Formula & Symmetry & Theory & Result \\
\hline
CeCoNiAl intermetallic & P63mc & r2SCAN meta-GGA & magnetic moment 0.0 μB/atom \\
Gd2OsO7 & Pmma & r2SCAN meta-GGA & volume 16 Å³/atom \\